Task: estimate the r2SCAN+rVV10 result for one Re atom on free-standing pristine graphene (at the transition state for passing through).
Answer: d_⊥ from the sheet mid-plane 0.42 Å, Re Bader charge 1.34 e, local magnetic moment on the Re atom from Hirshfeld partitioning 0.29 μB, N↑ − N↓ 1 μB, minimum Re–C distance 1.93 Å and deformation energy of the sheet 13.41 eV

Task: estimate the r2SCAN+rVV10 result for single In atom on Se-deficient freestanding monolayer 1T-PtSe2, with a closest pair of Se atoms removed from the top and bottom surfaces (at the transition state for passing through).
Answer: d_⊥ from the sheet mid-plane 0.00 Å, In Bader charge 0.98 e, local magnetic moment on the In atom from Hirshfeld partitioning 0.01 μB, N↑ − N↓ 1 μB, minimum In–Pt distance 2.47 Å and deformation energy of the sheet 2.13 eV

Task: estimate the r2SCAN+rVV10 result for one V adatom on free-standing monolayer h-BN with a tetravacancy (one N and its three neighbours removed) whose 6 rim atoms each hold one H (at the transition state for passing through).
Answer: d_⊥ from the sheet mid-plane 0.38 Å, V Bader charge 0.38 e, local magnetic moment on the V atom from Hirshfeld partitioning 3.95 μB, N↑ − N↓ 5 μB, minimum V–N distance 2.19 Å and deformation energy of the sheet 0.96 eV

Task: estimate the r2SCAN+rVV10 result for lone Bi atom on substrate-free pristine single-layer graphene (where it lands) (remark: this method missed its lab check).
Answer: d_⊥ from the sheet mid-plane 3.58 Å

Task: estimate the r2SCAN+rVV10 result for isolated K atom on a suspended pristine GaSe monolayer (at the transition state for passing through).
Answer: d_⊥ from the sheet mid-plane 0.00 Å, K Bader charge 0.64 e, minimum K–Ga distance 2.80 Å, minimum K–Se distance 3.13 Å and deformation energy of the sheet 1.48 eV

Task: estimate the r2SCAN+rVV10 result for a single N atom on freestanding graphene with one C monovacancy (where it lands).
Answer: absolute height relative to the sheet midplane 0.00 Å, Bader charge q on the N atom -1.32 e, magnetic moment in the PAW sphere of N 0.00 μB, distance from the guest N to the nearest C atom in the sheet 1.41 Å, largest sheet-atom displacement 0.20 Å and total m_spin 0.00 μB

Q: What does r2SCAN+rVV10 give for one antimony atom on an unsupported 1H-WS2 monolayer with a pair of sulfur vacancies stacked directly above one another in the two faces (at the transition state for passing through)?
A: The d_⊥ from the sheet mid-plane is 0.00 Å, the Sb Bader charge is -0.16 e, the local magnetic moment on the Sb atom from Hirshfeld partitioning is 0.01 μB, the N↑ − N↓ is 1 μB, the minimum Sb–W distance is 2.50 Å and the deformation energy of the sheet is 6.52 eV.

Q: What does r2SCAN+rVV10 give for single Bi atom on freestanding monolayer 1H-MoS2 with a V_Mo defect (where it lands) (remark: this method missed its lab check)?
A: The d_⊥ from the sheet mid-plane is 2.75 Å.